Relaxed structures from a DFT study of Cl on S's site next to Ta on Mo's site in MoS2 (P63/mmc); 2H polytype, at the measured lattice

They can include metastable forms, forms that only their symmetry keeps from distorting, and reference structures, such as a clean host or a free molecule. Many lattices were held, and may come from another functional. Learned potentials proposed many of the starting structures, and made any amorphous part.

A supercell with the defect (1 Cl, 39 Mo, 79 S and 1 Ta atoms), relaxed in r2SCAN:
120
Lattice="12.676 0 0 1.5845 -2.7444 -12.324 1.5845 13.7222 0" pbc="T T T"
Cl 3.167 9.168 -10.884
S 3.179 -1.808 -10.804
S 6.343 -1.818 -10.801
S 9.5 -1.819 -10.801
S 12.662 -1.809 -10.803
S 4.757 0.926 -10.797
S 7.924 0.922 -10.797
S 11.083 0.925 -10.798
S 14.257 0.912 -10.793
S 3.166 3.653 -10.793
S 6.344 3.655 -10.795
S 9.504 3.665 -10.793
S 12.666 3.65 -10.795
S 4.782 6.384 -10.81
S 7.925 6.407 -10.793
S 11.085 6.406 -10.793
S 14.227 6.382 -10.81
S 6.356 9.155 -10.798
S 9.505 9.151 -10.796
S 12.654 9.153 -10.798
Mo 4.782 10.091 -9.253
Mo 14.228 10.09 -9.252
Mo 1.582 -0.922 -9.242
Mo 4.757 -0.903 -9.247
Mo 7.922 -0.906 -9.243
Mo 11.084 -0.903 -9.246
Mo 3.168 1.826 -9.24
Mo 6.343 1.831 -9.239
Mo 9.504 1.835 -9.238
Mo 12.667 1.826 -9.239
Mo 4.76 4.557 -9.24
Mo 7.921 4.577 -9.237
Mo 11.089 4.574 -9.237
Mo 14.249 4.555 -9.24
Ta 3.166 7.29 -9.235
Mo 6.35 7.333 -9.239
Mo 9.505 7.321 -9.238
Mo 12.66 7.331 -9.239
Mo 7.927 10.075 -9.246
Mo 11.084 10.074 -9.246
S 1.581 0.908 -7.687
S 4.755 0.919 -7.685
S 7.923 0.919 -7.682
S 11.084 0.917 -7.683
S 3.166 3.653 -7.687
S 6.341 3.655 -7.681
S 9.504 3.664 -7.681
S 12.669 3.651 -7.681
S 4.771 6.387 -7.666
S 7.923 6.41 -7.682
S 11.086 6.408 -7.682
S 14.238 6.386 -7.666
S 3.167 9.182 -7.715
S 6.339 9.168 -7.692
S 9.505 9.158 -7.686
S 12.671 9.167 -7.691
S 4.765 11.893 -7.689
S 7.923 11.903 -7.688
S 11.088 11.901 -7.688
S 14.245 11.892 -7.688
S 1.586 -0.917 -4.638
S 4.755 -0.917 -4.637
S 7.923 -0.917 -4.637
S 11.091 -0.917 -4.638
S 3.17 1.828 -4.637
S 6.339 1.828 -4.636
S 9.507 1.828 -4.637
S 12.677 1.828 -4.637
S 1.586 4.571 -4.637
S 4.754 4.571 -4.636
S 7.923 4.572 -4.636
S 11.092 4.572 -4.636
S 3.17 7.316 -4.638
S 6.339 7.317 -4.636
S 9.508 7.317 -4.636
S 12.676 7.317 -4.637
S 4.755 10.059 -4.637
S 7.924 10.06 -4.636
S 11.091 10.06 -4.637
S 14.261 10.058 -4.638
Mo 1.585 0.913 -3.083
Mo 4.754 0.913 -3.082
Mo 7.923 0.913 -3.082
Mo 11.092 0.914 -3.083
Mo 3.17 3.657 -3.081
Mo 6.339 3.658 -3.081
Mo 9.508 3.658 -3.081
Mo 12.677 3.657 -3.082
Mo 1.585 6.402 -3.083
Mo 4.754 6.402 -3.082
Mo 7.923 6.402 -3.081
Mo 11.092 6.402 -3.081
Mo 3.171 9.145 -3.082
Mo 6.339 9.146 -3.081
Mo 9.508 9.146 -3.081
Mo 12.676 9.146 -3.081
Mo 4.755 11.889 -3.083
Mo 7.923 11.89 -3.082
Mo 11.091 11.89 -3.083
Mo 14.261 11.89 -3.085
S 3.169 1.828 -1.527
S 6.339 1.828 -1.527
S 9.508 1.828 -1.527
S 12.677 1.828 -1.528
S 1.585 4.573 -1.527
S 4.754 4.572 -1.527
S 7.923 4.573 -1.526
S 11.092 4.572 -1.526
S 3.17 7.316 -1.527
S 6.338 7.316 -1.526
S 9.508 7.317 -1.526
S 12.677 7.316 -1.527
S 1.585 10.06 -1.529
S 4.754 10.061 -1.527
S 7.923 10.062 -1.526
S 11.092 10.062 -1.527
S 3.17 12.805 -1.531
S 6.339 12.805 -1.527
S 9.507 12.805 -1.527
S 12.676 12.805 -1.53
